First-principles data

Within DFT-r2SCAN, BaTa16Ru9 (P4/nmm) is found to have an average volume per atom of 18 Å³ per atom.